{"compound": "reduced-density amorphous InGaZnO4 (ρ = 4.75 g cm⁻³)", "system": "Zn atom (bonded to 4 O; 3.96 Å from the defect) at an O vacancy holding two H (charge 0; as two H on metals; the missing O was bonded to 2 In and 1 Ga; nearest metals Ga at 1.7 Å, In at 2.0 Å, In at 2.4 Å, Ga at 3.3 Å and Zn at 3.8 Å)", "method": "DFT-r2SCAN", "remark": "such values missed their lab check; a learned potential made the glass", "⁶⁷Zn quadrupolar coupling constant C_Q [MHz]": -18.0, "EFG tensor asymmetry": 0.34}